CaMn2AsP [P21/m] was studied in r2SCAN+rVV10, where its hole effective mass in the heaviest direction equals 1.36 m₀, its splitting between the top two valence bands at the VBM equals 0.02 eV, its smallest vertical gap to the next band up among states near the conduction band edge equals 0.12 eV, its closest approach in energy of the top valence band to the next lower band around the VBM equals 0.01 eV, its splitting between the spin-up and spin-down conduction band minima equals 0.00 eV and its abs(E<sub>v</sub>↑ − E<sub>v</sub>↓) equals 0.00 eV.
Within r²SCAN, Zn2GeO4 [P4122] (remark: or more) is found to have a hole effective mass in the heaviest direction of 50 m₀.
Within r²SCAN, PbSnI4 [P2/m] is found to have a hole effective mass in the heaviest direction of 1.47 m₀, a splitting between the top two valence bands at the VBM of 1.13 eV, a smallest vertical gap to the next band up among states near the conduction band edge of 0.60 eV, a closest approach in energy of the top valence band to the next lower band around the VBM of 0.51 eV, a splitting between the spin-up and spin-down conduction band minima of 0.00 eV and an abs(E<sub>v</sub>↑ − E<sub>v</sub>↓) of 0.00 eV.
Within r2SCAN+rVV10, vacancy-ordered double perovskite Cs2PdBr6 [Fm-3m] is found to have a hole effective mass in the heaviest direction of 1.654 m₀, a splitting between the top two valence bands at the VBM of 0.00 eV, a largest effective mass of either carrier type along any direction of 1.65 m₀ and a larger of the electron and hole density-of-states effective masses of 6.18 m₀.